An O atom (neighbours Ga at 1.89 Å (which has 4 O), Zn at 2.06 Å (4 O), Zn at 2.08 Å (3 O), In at 2.17 Å (5 O); 2.83 Å from the defect) at interstitial H (charge -1; as H on metal; nearest metals Zn at 1.6 Å, Zn at 1.7 Å, Zn at 3.0 Å, Ga at 3.1 Å and Zn at 3.2 Å) in amorphous InGaZnO4 was studied in HSE06 on r2SCAN geometries (remark: such values missed their lab check; a learned potential made the glass; usually not the lowest form at this charge), where its quadrupole coupling C_Q of ¹⁷O equals 2.62 MHz and its field-gradient asymmetry η equals 0.46.